* rock salt MgO, rhenium-on-magnesium substitution, spin-polarized, total moment 2 μB at charge state +1 and 1 μB at charge state 0: HSE06 (0/+) thermodynamic transition level above the valence band edge 4.62 eV, (0/+) thermodynamic transition level below the conduction band edge 1.92 eV
* zinc blende GaP [F-43m], chlorine-on-phosphorus substitution, spin-polarized, total moment 0 μB at charge state +2 and 1 μB at charge state +1: HSE06 (remark: one charge is never the lowest (negative U)) (+/2+) thermodynamic transition level above the valence band edge 1.64 eV, (+/2+) thermodynamic transition level below the conduction band edge 0.62 eV
* ordered In0.5Al0.5P [P-4m2], silicon-on-phosphorus substitution: HSE06 (remark: not checked against measurements) (-/0) thermodynamic transition level above the valence band edge 0.63 eV, (-/0) thermodynamic transition level below the conduction band edge 1.64 eV
* monoclinic ZrO2, complex of a nitrogen-on-oxygen substitution and a titanium-on-zirconium substitution, ground-state configuration in each charge state: r2SCAN (remark: not checked against measurements) (2+/3+) thermodynamic transition level above the valence band edge 1.01 eV, pressure coefficient of the (+3/+2) charge transition level with respect to the valence band edge -9 meV/GPa, d[EC − ε(+3/+2)]/dP 10 meV/GPa
* ordered Mg0.5Zn0.5O [Pmc2_1], sodium interstitial, ordered alloy: HSE06 + a hydrogenic model with r2SCAN's band mass (remark: a lower state may be missing; the host's gap may be too narrow; this method missed its lab check) (0/+) thermodynamic transition level above the valence band edge 3.78 eV, (0/+) thermodynamic transition level below the conduction band edge 0.08 eV
* bixbyite In2O3, complex of a nitrogen-on-oxygen substitution and a vacancy on the oxygen sublattice, total magnetic moment 1 μB for q = +2 and 0 μB for q = +1, metastable configuration at q = +1: HISS (remark: one charge is never the lowest (negative U); this method missed its lab check) (+/2+) thermodynamic transition level above the valence band edge 1.86 eV, (+/2+) thermodynamic transition level below the conduction band edge 1.69 eV
* cubic perovskite SrTiO3, silver interstitial: HSE06 (remark: a lower state may be missing; less sure for a partly filled d or f shell; the host's gap is unsure; this method missed its lab check) (2+/3+) thermodynamic transition level above the valence band edge 1.27 eV, (2+/3+) thermodynamic transition level below the conduction band edge 2.06 eV, (+/2+) thermodynamic transition level above the valence band edge 1.63 eV, (+/2+) thermodynamic transition level below the conduction band edge 1.70 eV
* wurtzite GaN [P63mc], Si on Ga's site next to a vacancy of Ga, net spin 1 μB at charge -1 and 0 μB at charge -2: HSE06 (2-/-) thermodynamic transition level above the valence band edge 1.87 eV, (2-/-) thermodynamic transition level below the conduction band edge 1.34 eV
* MgZn7Se8 [F-43m], Al on Zn's site, an ordered alloy, on the 24g site with 4 Se neighbours at a mean 2.46 Å: r2SCAN with HSE06 band edges + a hydrogenic model with r2SCAN's band mass (remark: the host's gap may be too narrow; this method missed its lab check) (0/+) thermodynamic transition level above the valence band edge 2.47 eV, (0/+) thermodynamic transition level below the conduction band edge 0.02 eV
* beta-Ga2O3 [C2/m], complex of a zirconium-on-gallium substitution and a vacancy on the gallium sublattice, ground-state configuration in each charge state: r2SCAN (remark: its two charges lie on unlike sites or axes; not checked against measurements) (2-/0) thermodynamic transition level above the valence band edge 1.01 eV, pressure coefficient of the (0/-2) charge transition level with respect to the valence band edge 15 meV/GPa, d[EC − ε(0/-2)]/dP 30 meV/GPa
* 4% biaxially stretched free-standing 2H-MoS2 monolayer containing one molybdenum monovacancy: dielectric-dependent range-separated hybrid r2SCAN (remark: a charge is only barely stable; such values missed their lab check) (0/+) thermodynamic transition level above the valence band edge 0.10 eV, (0/+) thermodynamic transition level below the conduction band edge 1.66 eV, (+1/0) charge transition level relative to the vacuum level -6.26 eV
* substrate-free 1L-BiOCl with one adsorbed H atom: HSE06 (remark: the defect holds the carrier little better than the perfect sheet does; the carrier is lower when delocalised; such values missed their lab check) (2-/-) thermodynamic transition level above the valence band edge 4.26 eV, (2-/-) thermodynamic transition level below the conduction band edge -0.49 eV, (-1/-2) charge transition level relative to the vacuum level -3.92 eV
* YAl3N4 [Cm], lithium-on-aluminum substitution, chemically ordered alloy, 2a site, 4 N neighbors, mean bond length 1.95 Å: r2SCAN with HSE06 band edges (remark: the host's gap may be too narrow) (2-/0) thermodynamic transition level above the valence band edge 1.71 eV, (2-/0) thermodynamic transition level below the conduction band edge 2.00 eV
* 4H-SiC, complex of a magnesium-on-silicon substitution and a phosphorus-on-silicon substitution, ground-state configuration in each charge state: DD-r2SCAN (remark: not checked against measurements) (0/+) thermodynamic transition level above the valence band edge 0.49 eV, pressure coefficient of the (+1/0) charge transition level with respect to the valence band edge 0 meV/GPa, d[EC − ε(+1/0)]/dP 3 meV/GPa
* w-AlN, antimony-on-nitrogen substitution, spin-polarized, total moment 0 μB at charge state 0 and 1 μB at charge state -1: HSE06 (-/0) thermodynamic transition level above the valence band edge 5.55 eV, (-/0) thermodynamic transition level below the conduction band edge 0.04 eV
* Co_W–H_ad defect pair in a free-standing trigonal-prismatic (2H) WSe2 monolayer: HSE06 (remark: such values missed their lab check) (2-/-) thermodynamic transition level above the valence band edge 2.15 eV, (2-/-) thermodynamic transition level below the conduction band edge -0.07 eV, (-1/-2) charge transition level relative to the vacuum level -3.33 eV
* hexagonal La2O3 [P-3m1], Ni on La's site, net spin 4 μB at charge +1 and 3 μB at charge 0: HISS (remark: the same atoms are lower as another defect; the host itself traps this carrier about as well; this method missed its lab check) (0/+) thermodynamic transition level above the valence band edge 1.26 eV, (0/+) thermodynamic transition level below the conduction band edge 4.64 eV
* Si2CN4 [Aea2], platinum-on-carbon substitution: r2SCAN with HSE06 band edges (remark: spin-orbit coupling matters here, and is left out; less sure for a partly filled d or f shell; the host's gap may be too narrow) (-/0) thermodynamic transition level above the valence band edge 3.29 eV, (-/0) thermodynamic transition level below the conduction band edge 2.48 eV, (2-/-) thermodynamic transition level above the valence band edge 4.00 eV, (2-/-) thermodynamic transition level below the conduction band edge 1.77 eV
* cubic diamond (C), complex of substitutional germanium and substitutional magnesium, ground-state configuration in each charge state: DD-r2SCAN (0/+) thermodynamic transition level above the valence band edge 0.60 eV, pressure coefficient of the (+1/0) charge transition level with respect to the valence band edge -2 meV/GPa, d[EC − ε(+1/0)]/dP 8 meV/GPa
* zinc blende GaAs [F-43m], platinum-on-gallium substitution, ground-state configuration in each charge state: DD-r2SCAN (remark: the spin is unsure) (-/0) thermodynamic transition level above the valence band edge 0.74 eV, pressure coefficient of the (0/-1) charge transition level with respect to the valence band edge -2 meV/GPa, d[EC − ε(0/-1)]/dP 115 meV/GPa
* Zn4SeS3 [P-43m], interstitial Ni, an ordered alloy: r2SCAN with HSE06 band edges (remark: a lower state may be missing; less sure for a partly filled d or f shell; the host's gap may be too narrow) (+/2+) thermodynamic transition level above the valence band edge 0.53 eV, (+/2+) thermodynamic transition level below the conduction band edge 2.51 eV, (0/+) thermodynamic transition level above the valence band edge 1.54 eV, (0/+) thermodynamic transition level below the conduction band edge 1.50 eV
* cubic Sc2O3, complex of a magnesium-on-scandium substitution and a nitrogen-on-oxygen substitution, ground-state configuration in each charge state: DD-r2SCAN (remark: not checked against measurements) (2+/3+) thermodynamic transition level above the valence band edge 1.53 eV, pressure coefficient of the (+3/+2) charge transition level with respect to the valence band edge -16 meV/GPa, d[EC − ε(+3/+2)]/dP 24 meV/GPa
* stibnite Sb2S3, tin-on-sulfur substitution, 4c Wyckoff site, 3 Sb neighbors, mean distance 2.75 Å: DD-RSH-CAM (2+/4+) thermodynamic transition level above the valence band edge 0.87 eV, (2+/4+) thermodynamic transition level below the conduction band edge 0.95 eV, (0/2+) thermodynamic transition level above the valence band edge 0.87 eV, (0/2+) thermodynamic transition level below the conduction band edge 0.95 eV, (2-/0) thermodynamic transition level above the valence band edge 1.42 eV, (2-/0) thermodynamic transition level below the conduction band edge 0.39 eV
* α-Al2O3 [R-3c], complex of a carbon-on-oxygen substitution and a silicon-on-aluminum substitution, ground-state configuration in each charge state: DD-r2SCAN (remark: not checked against measurements) (-/0) thermodynamic transition level above the valence band edge 6.09 eV, pressure coefficient of the (0/-1) charge transition level with respect to the valence band edge 13 meV/GPa, d[EC − ε(0/-1)]/dP 37 meV/GPa